Simulation summary

lutetium-doped wurtzite AlN (16.7% of cation sites), (0001) film at -2% biaxial strain, one quasi-random Al40Lu8N48 cell
functional: DFT-LDA
remark: not checked against measurements
lattice constant a: 3.125 Å
lattice constant c: 5.093 Å

amorphous HfO2 with 6.7 OH per nm², bis(ethylcyclopentadienyl)ruthenium adsorbed on a full inhibitor layer of butylphosphonic acid (bound by BuPO3H2 + OH* → PC4H10O3* + H2O; 3.3 per nm²), less one molecule per cell,, 1.19 nm² cell
functional: transition-state theory on rev-vdW-DF2//r2SCAN+rVV10
remark: not checked against measurements; one patch of a glass that a learned potential made; with estimated vibrations
Arrhenius activation energy of molecular desorption (250 °C): 1.16 eV
log10 of the rate constant of molecular desorption in s⁻¹ (150 °C): 4.4
log10 of the rate constant of molecular desorption in s⁻¹ (250 °C): 7.0
log10 of the rate constant of molecular desorption in s⁻¹ (350 °C): 8.8

β-gallium oxide (C2/m, monoclinic), O vacancy (V_O), on the O site with 3 Ga neighbours at a mean 1.91 Å, net spin 1 μB at charge +1 and 0 μB at charge 0, in a metastable form at charge 0
functional: HSE
remark: one charge is never the lowest (negative U); such energies were too low in their lab check
vertical emission energy if radiative (electron capture at charge +1): 0.23 eV
vertical photoionization energy (electron release from charge 0): 2.81 eV

gas-phase dissociative attachment (e + Sb(SiH₃)₃ → SiH₃ + Sb(SiH₃)₂⁻)
functional: B2GP-PLYP-D3(BJ)//ωB97X-D3(BJ)
remark: not checked against measurements
thermochemical threshold energy at 0 K: 0.57 eV

amorphous In-Zn mixed oxide with a molar In-to-Zn ratio of 1:3, In atom (bonded to 5 O at 2.01 to 2.27 Å), defect-free, quenched sample 1
functional: r²SCAN
remark: such values missed their lab check, which had only other elements; a learned potential made the glass
quadrupole coupling C_Q of ¹¹⁵In: -252 MHz
field-gradient asymmetry η: 0.23

amorphous In-Ga-Zn-O (In:Ga:Zn = 2:2:1), O atom (neighbours Ga at 1.91 Å (which has 4 O), Ga at 1.96 Å (5 O), Zn at 1.96 Å (5 O), Zn at 2.23 Å (3 O); 3.18 Å from the defect) at interstitial H (charge -1; as H on metal; nearest metals Zn at 1.6 Å, In at 2.0 Å, In at 3.3 Å, Ga at 3.4 Å and In at 3.6 Å)
functional: r²SCAN
remark: not checked against measurements; a learned potential made the glass; usually not the lowest form at this charge; includes a lasting rearrangement of the glass; without the cell's charged background, about 0.2 eV higher per unit of positive charge; with the core hole its sign may differ
initial-state O 1s binding-energy shift (relative to its element's mean in the defect-free film): 0.54 eV
initial-state O 1s binding-energy shift (relative to the same atom without the defect): 0.37 eV

vapor-phase conversion of TaCl₅ and Al(CH₃)₃ into Ta(CH₃)Cl₄ and Al(CH₃)₂Cl by exchange of ligands
functional: ωB97X-D3(BJ)
reaction entropy at 298 K and 1 bar: 17.3 J/(mol K)
zero-point contribution to the reaction enthalpy: 2.4 kJ/mol

cleavage of the Si–C bond in Si(OH)₃-CH₃, a molecular model of low-k organosilicate glass, by the HF₂⁻ ion in water, 3 further explicit waters, etchant at 1 mol/L, an alternative to the lowest path found, associative path
functional: PBE0-D3(BJ)/SMD//B3LYP-D4
remark: this method missed its lab check
Gibbs energy barrier at 25 °C (largest rise from the reactants or any minimum reached first): 163.1 kJ/mol

glassy ZrF₄, top Zr atom (originally bonded to 6 F) carrying 3 CH3 (the surface has 3 F fewer), 1.39 nm² cell
functional: r2SCAN+rVV10
remark: one site of one small amorphous model
Bader charge of the Zr atom: 2.48 e
total Bader charge of the ligands: -1.40 e
outward displacement of the Zr atom: 0.29 Å
length of the Zr atom's shortest bond to the surface: 2.07 Å
number of the Zr atom's remaining bonds to the surface: 4

aqueous conversion of [Cr(HPO4)(H2O)5]⁺ (octahedral, quartet, ligand bound by 1 phosphoryl O, protonated at phosphoryl O) to [Cr(H2PO4)(OH)(H2O)4]⁺ (octahedral, quartet, ligand bound by 1 phosphoryl O, protonated at phosphoryl O ×2), balanced by liquid water; ligand, in any protonation state: phosphate
functional: LC-ωPBE-D3(BJ)/SMD//B3LYP-D4 with no outer waters
remark: not checked against measurements
standard Gibbs energy change at 25 °C: -1.9 kJ/mol

unsupported 10-cation-layer slab model of the rutile (P42/mnm) TiO₂ (001) surface, at +2% biaxial strain, bare
functional: r2SCAN+rVV10
remark: not checked against measurements
effective coordination number in cation layer 7 (counted from the face with the higher vacuum level): 5.2
effective coordination number in cation layer 8 (counted from the face with the higher vacuum level): 5.1
effective coordination number in cation layer 9 (counted from the face with the higher vacuum level): 4.8
effective coordination number in cation layer 10 (counted from the face with the higher vacuum level): 3.8

GaH(PH₃) + H⁺ + 2e⁻ channel in the electron ionization of gas-phase GaH₂(PH₃)
functional: r2SCAN-D4//ωB97X-D3(BJ)
remark: not checked against measurements
thermochemical threshold energy at 0 K: 15.72 eV